Simulation summary

Na<sub>3</sub>Bi<sub>2</sub>O<sub>2</sub>F<sub>5</sub> [I4/mmm] was studied in r2SCAN meta-GGA, where its formation energy from the elements equals -2.39 eV/atom.